formula, case, functional, remark, min E_seg vs. substitutional solute in bulk NiAl (E_seg < 0: segregation favored) [eV]
Ni substituting for Al at the Σ7 (321)[-111] symmetric tilt grain boundary in CsCl-type NiAl, areal concentration: one antisite defect in every 0.92 nm², r²SCAN, not checked against measurements, -0.52